| crystal | symmetry | case | theory | remark | result | experiment |
|---|---|---|---|---|---|---|
| CdIn2S4 | Fd-3m | - | LDA | - | hole effective mass mh* harmonically averaged over directions 0.905 m_e | hole mass 0.3 m_e |
| ScInN2 | R-3m, rhombohedral | - | PBE | - | hole effective mass mh* harmonically averaged over directions 0.420 m_e | - |
| Al2InGaS6 | P-6m2, hexagonal | - | r2SCAN | - | hole effective mass mh* harmonically averaged over directions 0.242 m_e | - |
| trirutile magnesium tantalate | - | external pressure of 12 GPa | GLLB-SC | - | hole effective mass mh* harmonically averaged over directions 2.182 m_e | - |
| alpha-LiH2N | I-4 | +1.5% shear strain between [001] and [110] | PBEsol | doubtful | hole effective mass mh* harmonically averaged over directions 4.066 m_e | - |
| germanium nitride (Ge3N4) | P31c, trigonal | (0001) plane strained biaxially by -2.4%, remaining dimensions unchanged | PBE | doubtful | hole effective mass mh* harmonically averaged over directions 1.469 m_e; E(ε) − E(0) 19.36 meV atom⁻¹ | - |
| Zn2SiGeN4 | Pc, monoclinic | under biaxial strain of +2% in the (001) plane | PBEsol | - | hole effective mass mh* harmonically averaged over directions 1.082 m_e; E(ε) − E(0) 10.04 meV atom⁻¹; ⟨σ∥⟩ (tension positive) 7.492 GPa | - |
| HfSnS4 | P-3m1, trigonal | - | optB88-vdW | - | hole effective mass mh* harmonically averaged over directions 0.883 m_e | - |
| Cs2PbO3 | Cmc2_1, orthorhombic | external pressure of 1 GPa | PBEsol | doubtful | hole effective mass mh* harmonically averaged over directions 2.794 m_e | - |
| zircon-type thulium vanadate | - | uniaxial ε_[110] = +2%, ε⊥ = 0 | PBE | doubtful: the gap is so narrow that the bands may be inverted | hole effective mass mh* harmonically averaged over directions 7.168 m_e | - |
| GeSiO4 | P2_1, monoclinic | under biaxial strain of +2% in the (001) plane | PBEsol | - | hole effective mass mh* harmonically averaged over directions 2.480 m_e | - |
| Sc5In2N7 | R-3m, rhombohedral | - | PW91 | - | hole effective mass mh* harmonically averaged over directions 0.407 m_e | - |
| SnGeSi2O8 | P2/m | - | PBE | - | hole effective mass mh* harmonically averaged over directions 1.373 m_e; isotropic shear modulus μ (Hill approximation) 137.8 GPa; VRH Young's modulus 344.4 GPa; Poisson's ratio (Hill) 0.250; longitudinal sound speed in the polycrystalline material 8.705 km/s | - |
| MgCdZnTe3 | P3m1, trigonal | - | PBE+D3(BJ) | - | hole effective mass mh* harmonically averaged over directions 0.229 m_e | - |
| InAlN2 | P-6m2, hexagonal | - | r2SCAN | - | hole effective mass mh* harmonically averaged over directions 0.601 m_e | - |
| Cs2NaBiI6 | Fm-3m, cubic | under biaxial strain of -0.75% in the (111) plane | r2SCAN | doubtful | hole effective mass mh* harmonically averaged over directions 0.996 m_e | - |
| SiGe | P3m1, trigonal | under biaxial strain of -1% in the (10-10) plane | r2SCAN | - | hole effective mass mh* harmonically averaged over directions 0.143 m_e; E(ε) − E(0) 2.643 meV atom⁻¹; ⟨σ∥⟩ (tension positive) -2.006 GPa | - |
| TaIrO4 | P2_1/c, monoclinic | - | PBEsol | doubtful: the gap is so narrow that the bands may be inverted | hole effective mass mh* harmonically averaged over directions 1.023 m_e | - |
| CdZn2STe2 | Cm | - | r2SCAN+rVV10 | doubtful | hole effective mass mh* harmonically averaged over directions 0.262 m_e | - |
| GeSc4Te7 | P-3m1, trigonal | - | rev-vdW-DF2 | - | hole effective mass mh* harmonically averaged over directions 0.370 m_e | - |
| InGaScAlO6 | Cm | - | PBE | doubtful | hole effective mass mh* harmonically averaged over directions 2.362 m_e | - |
| Sb6SSe4Te4 | - | 2D slab | PBEsol | doubtful | hole effective mass mh* harmonically averaged over directions 0.232 m_e | - |
| W2MoO9 | Cmmm, orthorhombic | - | PBE | - | hole effective mass mh* harmonically averaged over directions 1.861 m_e | - |
| Li2GeTeO6 | R3, rhombohedral | (11-20) plane strained biaxially by -1.5%, remaining dimensions unchanged | PBE+D3(BJ) | doubtful | hole effective mass mh* harmonically averaged over directions 1.960 m_e | - |
| CdZnTe2 | Cm | +1.5% biaxial strain in the (001) plane | GLLB-SC | - | hole effective mass mh* harmonically averaged over directions 0.255 m_e | - |
| MgSnSiO5 | Amm2, orthorhombic | uniaxial ε_[001] = +2.4%, ε⊥ = 0 | r2SCAN+SOC | doubtful | hole effective mass mh* harmonically averaged over directions 2.763 m_e | - |
| Ge2SiN4 | I-42d, tetragonal | (001) plane strained biaxially by +2%, remaining dimensions unchanged | LDA | doubtful | hole effective mass mh* harmonically averaged over directions 1.483 m_e | - |
| KSrCO3F | P-6m2, hexagonal | uniaxial [0001] strain of +4.5% | PBE+D3(BJ)-ATM | doubtful | hole effective mass mh* harmonically averaged over directions 1.904 m_e | - |
| B1 strontium selenide | - | - | PBE | - | hole effective mass mh* harmonically averaged over directions 0.433 m_e | - |
| K2TaNbO6 | R3m, rhombohedral | under biaxial strain of -2.25% in the (0001) plane | rev-vdW-DF2 | doubtful | hole effective mass mh* harmonically averaged over directions 1.512 m_e | - |
| LiGaSiO4 | C2/m, monoclinic | - | r2SCAN | - | hole effective mass mh* harmonically averaged over directions 1.686 m_e | - |
| lead zirconate (PbZrO3) | P4mm, tetragonal | under biaxial strain of +1.2% in the (100) plane | PBE | doubtful | hole effective mass mh* harmonically averaged over directions 0.578 m_e | - |